## glaserite-type K3ScV2O8, neutral oxygen vacancy (Vac_O)
DFT-r2SCAN results
ΔM_tot per vacancy: 0.00 μ_B

## manganese(II) orthophosphate (P2_1/c), neutral oxygen vacancy (VO)
r2SCAN+U results
ΔM_tot per vacancy: 0.00 μ_B

## TlAgCd2S4 (Pmn2_1), neutral silver vacancy (VAg)
r2SCAN+rVV10 results
ΔM_tot per vacancy: 0.00 μ_B

## Ba2AgBi (Fm-3m), neutral silver vacancy (VAg)
r2SCAN+rVV10 results
remark: unsure
ΔM_tot per vacancy: 0.00 μ_B

## In2Ti2Mo2N3 (R-3m), neutral In vacancy
DFT-r2SCAN results
ΔM_tot per vacancy: 0.00 μ_B

## vanadium(II) phosphate (R-3m), neutral vanadium vacancy (Vac_V)
r2SCAN+U results
ΔM_tot per vacancy: 1.77 μ_B

## Hf3Zn5 (R-3m), neutral hafnium vacancy (VHf)
DFT-r2SCAN results
ΔM_tot per vacancy: 0.76 μ_B

## Mo24N13 (Pm), neutral nitrogen vacancy (VN)
DFT-r2SCAN results
ΔM_tot per vacancy: 0.00 μ_B

## carborundum (Pnnm), neutral silicon vacancy (VSi)
DFT-r2SCAN results
ΔM_tot per vacancy: 0.00 μ_B

## scandium sesquiselenide (Fddd), neutral selenium vacancy (VSe)
r2SCAN+rVV10 results
ΔM_tot per vacancy: 0.00 μ_B

## Zn2In2O5 (R3m), neutral oxygen vacancy (VO)
DFT-HSE06 results
ΔM_tot per vacancy: 0.00 μ_B

## Hf32O15N32 (P1), neutral nitrogen vacancy (VN)
DFT-r2SCAN results
ΔM_tot per vacancy: 1 μ_B

## NaSr5Mn6O18 (P6_3/mcm), neutral oxygen vacancy (VO)
DFT-r2SCAN results
ΔM_tot per vacancy: 0.00 μ_B

## Mn2TaWN4 (Pmmn), neutral nitrogen vacancy (VN)
DFT-r2SCAN results
ΔM_tot per vacancy: 0.14 μ_B

## Ba4Sr12LaAsS16 (P-1), neutral sulfur vacancy (VS)
r2SCAN+rVV10 results
ΔM_tot per vacancy: 0.02 μ_B

## thortveitite-type scandium digermanate, neutral oxygen vacancy (VO)
DFT-r2SCAN results
ΔM_tot per vacancy: 0.00 μ_B